Calculated properties

Crystal	Case	Theory	Remark	Result
bare Cu(111)	reaction [C4H3S]* + Ru(tmm)(CO)3 → [C4H3S]Ru(tmm)(CO)2* + CO (Ru(tmm)(CO)3 = tricarbonyl(trimethylenemethane)ruthenium) at a full inhibitor layer of thiophene (bound by thiophene → C4H3S* + ½ H2; 4.7 per nm²), less one molecule per cell,, 1.48 nm² cell, gas at 10 Pa	transition-state theory on optB88-vdW//r2SCAN+rVV10	not checked against measurements; an unconfirmed saddle; the separated products may be too high; with estimated vibrations	log10 of the net turnover frequency in s⁻¹ at 150 °C, neglecting competing reactions -15.2; log10 of the net turnover frequency in s⁻¹ at 250 °C, neglecting competing reactions -12.5; log10 of the net turnover frequency in s⁻¹ at 350 °C, neglecting competing reactions -10.7
amorphous HfO2 with 6.7 OH per nm²	reaction C6H9* + H2O → BuCCH + OH* at a full inhibitor layer of 1-hexyne (bound by BuCCH + OH* → C6H9* + H2O; 5.0 per nm²), 1.19 nm² cell, gas at 10 Pa	transition-state theory on HSE06-D3(BJ)//r2SCAN+rVV10	r2SCAN+rVV10 missed its lab check on layers' densities and losses; one patch of a glass that a learned potential made; other bonds change too; the loss may only thin the layer; the reference surface relaxed to a lower form	log10 of the net turnover frequency in s⁻¹ at 150 °C, neglecting competing reactions 1.6; log10 of the net turnover frequency in s⁻¹ at 250 °C, neglecting competing reactions 1.5; log10 of the net turnover frequency in s⁻¹ at 350 °C, neglecting competing reactions 1.4; log10 of the net turnover frequency in s⁻¹ at 450 °C, neglecting competing reactions 1.4
bare cubic TaN(100), distorted	reaction MoCl5 → MoCl4* + Cl* at a full inhibitor layer of bis(dimethylamino)dimethylsilane (bound by SiMe2(NMe2)2 → SiC4H12N* + C2H6N*; 1.3 per nm²), in-plane cell area 1.54 nm², pressure of the gas 10 Pa	transition-state theory on r2SCAN+rVV10	not checked against measurements; its electronic state is in doubt; the ideal slab's distortion is peculiar to this cell; the product can fall back, so it assumes a further step that takes 1 s; with estimated vibrations	log10 of the net turnover frequency in s⁻¹ at 250 °C, neglecting competing reactions -4.9; log10 of the net turnover frequency in s⁻¹ at 400 °C, neglecting competing reactions -3.8; log10 of the net turnover frequency in s⁻¹ at 550 °C, neglecting competing reactions -3.1
amorphous-like RuO2 layer on Ru(0001) with 3.8 surface OH per nm² (modelling Ru's native oxide)	reaction Hf(MeCp)2Me2 → Hf(MeCp)2Me* + Me* (Hf(MeCp)2Me2 = dimethylbis(methylcyclopentadienyl)hafnium), in-plane cell area 1.57 nm², pressure of the gas 10 Pa	transition-state theory on optB88-vdW//r2SCAN+rVV10	r2SCAN+rVV10 missed its lab check on sticking probabilities; its electronic state is in doubt; no saddle was found; one patch of a glass that a learned potential made; the product can fall back, so it assumes a further step that takes 1 s	log10 of the net turnover frequency in s⁻¹ at 150 °C, neglecting competing reactions 4.1; log10 of the net turnover frequency in s⁻¹ at 250 °C, neglecting competing reactions 4.1; log10 of the net turnover frequency in s⁻¹ at 350 °C, neglecting competing reactions 4.0; log10 of the net turnover frequency in s⁻¹ at 450 °C, neglecting competing reactions 2.1